Simulation summary

| Formula | Symmetry | Functional | Mean electron effective mass [m_e] |
|---|---|---|---|
| Sn2GeSiO8 | Cmm2 | GGA-PBEsol | 0.23 |
| Ta₃VS₁₀ | #6 | GGA-PBEsol | 1.57 |